formula; system; method; remark; stable charge state at the VBM of amorphous La2O3 [e]; stable charge state at the CBM of amorphous La2O3 [e]
interstitial H near the interface of amorphous La2O3 on amorphous HfO2; 2.6 Å into the amorphous HfO2 from interface 1, bonded to 1 O at charge +1, bonded to 1 Hf + 2 La at charge -1; HISS; "one site in one model; shallow levels aren't counted; its depth differs with its charge"; 1; -1
interstitial hydrogen near the interface between amorphous La2O3 and the underlying amorphous SiO2; d = 4.0 Å from interface 1 into a-La2O3, first shell: 1 La / 1 O (charge +1), 3 La (charge -1); TASK; "one site in one model; shallow levels aren't counted; includes a wider rearrangement of the stack"; 1; -1